DFT results

r²SCAN run on SrNiPdGe2 (I-4m2) finished: optical absorption per unit volume of a small spherical particle in water between 400 and 700 nm = 21 μm²/μm³, optical absorption per unit volume of a small spherical particle in water between 700 and 1350 nm = 9.9 μm²/μm³
r²SCAN run on SrMg5Ni2 (Immm) finished: optical absorption per unit volume of a small spherical particle in water between 400 and 700 nm = 18 μm²/μm³, optical absorption per unit volume of a small spherical particle in water between 700 and 1350 nm = 5.0 μm²/μm³